r2SCAN on r2SCAN+rVV10 geometries gives a free-standing (101) slab of tetragonal (P42/nmc) Hf$_{0.5}$Zr$_{0.5}$O$_{2}$ with 5 cation layers (indexing cell: 3.6 × 3.6 × 5.2 Å, cation order: alternating Hf/Zr planes, NH$_{3}$ coverage: 1 per 45 Å² cell on each face) (remark: not checked against measurements; the bare film is only metastable; it may have no barrier to the lower form; only metastable) a mean NH$_{3}$ uptake energy per molecule, relative to the adsorbate-free film (negative if downhill) of -1.260 eV.
r2SCAN on r2SCAN+rVV10 geometries gives a free-standing (101) slab of tetragonal (P42/nmc) HfO$_{2}$ with 5 cation layers (hkl for a 3.6 × 3.6 × 5.2 Å cell, surface substitution of 1 × (2 N for 3 O) per 45 Å² cell per side) (remark: not checked against measurements; the bare film is only metastable; it may have no barrier to the lower form; only metastable) a net energy cost per swap of 3 O in the bare film for 2 N, supplied by NH$_{3}$ with loss of H$_{2}$O (negative if downhill) of 5.127 eV.
LDA on r2SCAN+rVV10 geometries gives a free-standing (001) slab of tetragonal (P42/nmc) ZrO$_{2}$ with 6 cation layers (Miller indices referred to a 3.6 × 3.6 × 5.2 Å cell, 4 H$_{2}$O adsorbed per 26 Å² surface cell on each side) (remark: the same calculation in r2SCAN+rVV10 missed its lab check; the bare film is only metastable; it may have no barrier to the lower form; only metastable) a mean H$_{2}$O uptake energy per molecule, relative to the adsorbate-free film (negative if downhill) of -1.383 eV.
r2SCAN on r2SCAN+rVV10 geometries gives a substrate-free film with 6 layers of cations cut parallel to (001) from a theta-phase Al$_{2}$O$_{3}$ crystal (C2/m) (hkl for a 11.8 × 2.9 × 5.6 Å cell, 2×1 in-plane cell, +2 NH$_{3}$ per face per 34 Å²) (remark: not checked against measurements) a mean NH$_{3}$ uptake energy per molecule, relative to the adsorbate-free film (negative if downhill) of -1.657 eV.